DFT results

[r2SCAN+rVV10] otherwise bare Ge(001)-(2×1), reaction CH(CH3)2* → H* + C3H6(g) (β-hydride elimination; the group's β H atom goes to a surface Ge atom that is two bonds from its site) at the two atoms of one dimer (Ge-CH(CH3)2 and Ge-H), surface cell area 2.56 nm²: H-Ge internuclear distance across the new bond in the optimized product structure = 1.55 Å